- intermetallic Ti3In [I4/mmm], (100) slab, 4.0 Å thick layer: PBEsol+DMFT largest lasting moment of a d shell in the paramagnet 0.349 μB, largest instantaneous moment of a d shell 1.737 μB, mass enhancement of the quasiparticles 1.310
- CsVSSe2 [P-1], (010) slab, 6.6 Å thick layer: PBEsol+DMFT largest lasting moment of a d shell in the paramagnet 0.139 μB, largest instantaneous moment of a d shell 1.732 μB, mass enhancement of the quasiparticles 1.150
- intermetallic MnPtPd2 [P4/mmm]: PBEsol+DMFT largest lasting moment of a d shell in the paramagnet 3.961 μB, largest instantaneous moment of a d shell 4.062 μB
- Ta3NbS8 (tantalum niobium sulfide) [R-3m]: PBEsol+DMFT largest lasting moment of a d shell in the paramagnet 0.202 μB, largest instantaneous moment of a d shell 1.689 μB, mass enhancement of the quasiparticles 1.045